Simulation summary

When SrLaAlGeO6 (space group R3) is calculated with DD-r2SCANH with spin-orbit coupling, the calculated VBM–CBM gap is 6.5 eV.
We ran the study of a defect (r2SCAN, against HSE06's band edges) on zinc-site lithium in chalcopyrite-type ZnGeP2 and found that its dopant defect formation energy with EF at the centre of the gap is 0.33 eV.
When Co3Ge (space group P-6m2, #187) is calculated with GGA-PBEsol, the incompressibility is 192 GPa.
We ran r2SCAN+U on MnFeTi2O6 (space group P1, #1) and found that its overpotential for the oxygen evolution reaction (OER) is 0.45 V, its free energy change from *OH to *O is 1.68 eV and its ΔG(*OH) is 1.53 eV.
We ran HSE on Ag4Mg14InSbTe20 (space group I-4, #82) and found that its calculated VBM–CBM gap is 0.7 eV.
We ran HSE on CuNbW2Se6 (space group P6_3/mcm, #193) and found that its calculated minimum direct energy gap is 1.12 eV.
When Ba2NI (space group R-3m, #166) is calculated with r2SCAN+rVV10, the formation energy per atom is -1.3 eV atom⁻¹.
When the (105) surface of Ca4LaPd3 (space group I4/mcm, #140) is calculated with r²SCAN (remark: perhaps lowered by a distortion), the surface energy per unit area is 0.7 J m⁻².
We ran r²SCAN on EuIr4B4 (space group P4_2/n, #86) (remark: the magnetic order is undecided) and found that its net spin moment is 0.0 μB per atom.
When the (110) surface of Ru4Zn2Si3 (space group I4/mmm, #139) is calculated with r²SCAN (remark: on (110), with the saddle 0.76 eV below the gas), the r2SCAN activation energy for H2 dissociation from the gas phase is 0 eV.
We ran r2SCAN+rVV10 on the (201) surface of Na5WSbSe8 (space group P-4) and found that its surface energy per unit area is 0.4 J m⁻².
When TiV2MoO10 (space group P2_1, #4) is calculated with r2SCAN+U, the relative volume change on filling with lithium is -3.9 %, the mean lithium intercalation potential is 3.09 V, the energy of the Li-filled structure relative to competing phases is 36 meV per atom, the lithium uptake in atoms per formula unit is 1 and the average binding energy of interstitial Li is 3.09 eV.
When MgRu16Zn2Al (space group C2/m, #12) (no spin) is calculated with r²SCAN, the formation energy per atom is 0.0 eV atom⁻¹.
When La8Ga15SbO36 (space group Cm, #8) is calculated with HSE, the calculated minimum direct energy gap is 2.89 eV, the calculated Eg (with SOC) is 2.69 eV, the theoretical density is 5.87 g/cm³ and the decomposition energy ΔEd (compound minus competing phases) is 119 meV per atom.
We ran r²SCAN on the (21-31) surface of IrB (space group P-6m2) and found that its surface energy per unit area is 2.1 J m⁻².
When the (100) surface of Ni7Si (space group Fm-3m, #225) is calculated with GGA-PBEsol, the surface energy per unit area is 2.6 J m⁻².
We ran r2SCAN+rVV10 on CO2 (space group R-3m, #166) and found that its net spin moment is 0.0 μB per atom.
We ran r²SCAN on NaSr4SnSe2S2 (space group Pmmn, #59) and found that its theoretical density is 4.00 g/cm³, its decomposition energy ΔEd (compound minus competing phases) is 42 meV per atom and its cohesive energy Ec is 4.20 eV atom⁻¹.
We ran r²SCAN on NaTh2S3 (space group P-3m1, #164) and found that its theoretical density is 6.78 g/cm³, its decomposition energy ΔEd (compound minus competing phases) is -16 meV per atom, its cohesive energy Ec is 5.63 eV atom⁻¹ and its DOS(EF) is 0.29 per eV per atom.
When Ti4Au4N3 (space group R-3m, #166) is calculated with r²SCAN, the net spin moment is 0.0 μB per atom.
We ran PET-MAD, on structures that it relaxed and DFT didn't on the (21-30) surface of WZ InP (remark: on (21−30), nearest to In and P) and found that its E_ads(dissociated CH4, adjacent fragments, MLIP//MLIP) is 1.11 eV.
We ran r²SCAN on the (30-32) surface of ErScNi (space group P-62m) (no spin) and found that its surface energy per unit area is 1.4 J m⁻².
When Ti11Ta7Sn9C12 (space group Cm, #8) is calculated with r²SCAN, the incompressibility is 158 GPa.
When CuTi5Te10 (space group Cm) is calculated with r²SCAN, the formation energy per atom is -0.7 eV atom⁻¹.
When Nb4O9(O2) (space group P1, #1) is calculated with r²SCAN, the formation energy per atom is -2.6 eV atom⁻¹.
We ran r²SCAN on Ba4BeO5 (space group P2_1, #4) and found that its shear modulus of elasticity is 15 GPa and its modulus of elasticity in tension is 40 GPa.
When LaTa3W3MoSe14 (space group P-6, #174) is calculated with r2SCAN+rVV10, the V/N is 23 Å³ per atom.
When Ta3Co4Be8 (space group Fm-3m, #225) is calculated with r²SCAN, the formation energy per atom is -0.3 eV atom⁻¹.
We ran r²SCAN on the (0001) surface of Ti2Cd2B3 (space group P-3m1, #164) (remark: on (0001), next to Cd) and found that its EFS(H2 dissociation, adjacent fragments, r²SCAN) is 1.12 eV.
When ScGaO3 (space group C2/m) is calculated with HSE, the calculated VBM–CBM gap is 5.3 eV.
We ran r2SCAN+rVV10 on the (01-18) surface of CuSc2AsS2 (space group R3m, #160) and found that its surface energy per unit area is 0.8 J m⁻².
We ran r²SCAN on KSnIBr2 (space group Pnma) and found that its V/N is 38 Å³ per atom.